DFT results

r2SCAN+rVV10 with HSE06 band edges gives a vertical W₀.₂₅Mo₀.₇₅Te₂/PtSe₂ heterostructure of monolayers a conduction-band offset (top layer minus the bottom layer) of 0.289 eV.
r2SCAN+rVV10 with HSE06 band edges predicts that PdSe2 on PtSSe has a conduction-band offset (top layer minus the bottom layer) of 0.175 eV.
r2SCAN+rVV10 with HSE06 band edges predicts that a vertical MoSSe/W₀.₂₅Mo₀.₇₅Te₂ heterostructure of monolayers has a conduction-band offset (top layer minus the bottom layer) of 0.055 eV.
r2SCAN+rVV10 with HSE06 band edges gives a vertical PtSeS/WS₂ heterostructure of monolayers a conduction-band offset (top layer minus the bottom layer) of -0.771 eV.